Computed values

crystal, system, theory, remark, result
"F-adsorbed RuAl(110) (θ = 23.9 F/nm², initially adsorbate-free surface)", cell area 1.00 nm², r²SCAN+rVV10, "a rebuilt layer, which a real surface needn't reach; from a provisional projection; r2SCAN+rVV10's magnetism here may be an artefact", "pre-modification mean ICOHP of the back bonds to Ru that survive, at surface Al that becomes bonded to 3 added F -1.52 eV; final-state average ICOHP of the unbroken back bonds to Ru of surface Al atoms having 3 added F neighbors -3.30 eV"
"S-adsorbed Ru(0001) (θ = 1.3 S/nm², initially adsorbate-free surface)", cell area 0.76 nm², r²SCAN+rVV10, from a provisional projection, "initial-state average ICOHP of the back bonds to Ru left unbroken, for surface Ru that gains 1 added S neighbors -1.57 eV; average back-bond ICOHP to Ru after surface modification (unbroken bonds, surface Ru with 1 added S) -1.41 eV"